| formula | space group | method | mean Rb–neighbor distance (10 nearest neighbors) [Å] |
|---|---|---|---|
| CsRbSn4Cl5Br5 | P1, no. 1 | PBE | 3.719 |